{"formula": "Mn2Ca2O2SSe", "sg": "No. 1", "xc": "LC-ωPBE", "calculated largest energy gap near the Fermi level [eV]": 8.185, "calculated energy of the lowest unoccupied state relative to the highest occupied state [eV]": 8.185, "maximum spin magnetic moment on a single atom [μ_B]": 4.113}